In-Ga-Zn oxide (amorphous, 2:3:1 metal atomic ratio), O atom (bonded to 1 In, 2 Ga and 1 Zn at 1.92 to 2.28 Å), defect-free, quenched sample 6 by r2SCAN (remark: such values missed their lab check; a learned potential made the glass) -> C_Q (e²qQ/h) of ¹⁷O 2.61 MHz, quadrupolar asymmetry 0.19